With WC, we obtain for Cs2K2OBr2 in I4/mmm (remark: doubtful) a hole mass (harmonic mean over directions) of 1.810 m_e.

With WC, we obtain for SrMgO₂ in #123 a hole mass (harmonic mean over directions) of 1.037 m_e.

Calculations on YCO₃F in #189 with r2SCAN-L (remark: doubtful) yield a hole mass (harmonic mean over directions) of 2.144 m_e.

With MS-PBEl, we obtain for Al₄PAs₃ in #160 a hole mass (harmonic mean over directions) of 0.308 m_e.

Calculations on Al4GaNAs4 in I-4 with MVS yield a hole mass (harmonic mean over directions) of 0.788 m_e.

With r2SCAN meta-GGA, we obtain for Pb₃Ta₂O₈ in #166 a hole mass (harmonic mean over directions) of 0.976 m_e.

With MS-PBEl, we obtain for Rb₂Cd₂F₄BrCl in #107 (remark: doubtful) a hole mass (harmonic mean over directions) of 3.176 m_e.

With HSEsol, we obtain for PbNb₂O₆ (lead metaniobate) in #12 (remark: doubtful) a hole mass (harmonic mean over directions) of 0.694 m_e.

Calculations on K3BAsP in Cc with DFT (PBEsol) yield a hole mass (harmonic mean over directions) of 1.072 m_e, a shear modulus (Hill average) of 7.93 GPa, a Young's modulus (Hill average) of 20.88 GPa, a highest zone-centre vibration of the computed cell of 1055 cm⁻¹, an energy of mixing from K3BP2 and K3BAs2 in the C2/c structure of -0.090 meV/atom and a Poisson's ratio (Hill average) of 0.317.

With DFT (PBEsol), we obtain for Ga₄AlP₅ in #119 a hole mass (harmonic mean over directions) of 0.234 m_e, a shear modulus (Hill average) of 51.41 GPa, a Young's modulus (Hill average) of 128.5 GPa, an elastic constant C11 of 163.5 GPa and an elastic constant C12 of 31.47 GPa.

With DFT (PBEsol), we obtain for Pb3CdSe4 in C2/m a hole mass (harmonic mean over directions) of 0.225 m_e, a shear modulus (Hill average) of 23.75 GPa, a Young's modulus (Hill average) of 62.48 GPa, a Poisson's ratio (Hill average) of 0.316 and a longitudinal speed of sound in a polycrystal of 3.292 km/s.

Calculations on Li₂LuAlO₄ in #121 with DFT (PBEsol) (remark: doubtful) yield a hole mass (harmonic mean over directions) of 2.377 m_e.

Calculations on CoIrSb2Te2 in P21 with vdW-DF3-opt1 (remark: doubtful) yield a hole mass (harmonic mean over directions) of 0.291 m_e.

Calculations on MgLuNO in #51 with DFT (PBEsol) yield a hole mass (harmonic mean over directions) of 0.451 m_e, a shear modulus (Hill average) of 55.70 GPa, a Young's modulus (Hill average) of 146.4 GPa, a Poisson's ratio (Hill average) of 0.314 and a longitudinal speed of sound in a polycrystal of 5.395 km/s.

With r2SCAN meta-GGA, we obtain for Cd7S4Te3 in R3m (remark: doubtful: the gap is so narrow that the bands may be inverted) a hole mass (harmonic mean over directions) of 0.239 m_e.

With MS-B86bl, we obtain for Li₃Zr₃PdPt₂Ga₃ in #44 (remark: doubtful) a hole mass (harmonic mean over directions) of 0.796 m_e.

With r2SCAN meta-GGA, we obtain for CaAg₂SiSe₃S in #1 a hole mass (harmonic mean over directions) of 0.357 m_e and a highest zone-centre vibration of the computed cell of 498.4 cm⁻¹.

Calculations on Mg2Zn3O5 in R3m with r2SCAN meta-GGA yield a hole mass (harmonic mean over directions) of 0.891 m_e.

With PBEsol+U, we obtain for KLaTi₂O₆ in #12 (remark: doubtful) a hole mass (harmonic mean over directions) of 1.481 m_e.

With DFT (PBEsol), we obtain for RbMgAuSe₂ in #67 (remark: doubtful) a hole mass (harmonic mean over directions) of 0.546 m_e.

With TASK, we obtain for SnSiO4 in C2221 (remark: doubtful) a hole mass (harmonic mean over directions) of 4.348 m_e.

With r2SCAN meta-GGA, we obtain for SrCa₂Al₂As₄ in #12 (remark: doubtful) a hole mass (harmonic mean over directions) of 0.573 m_e.

With r2SCAN meta-GGA, we obtain for MgIn₂ZnF₆ in #225 a hole mass (harmonic mean over directions) of 1.458 m_e.

Calculations on Sc₂S₂Te in #71 with DFT-LDA yield a hole mass (harmonic mean over directions) of 0.261 m_e.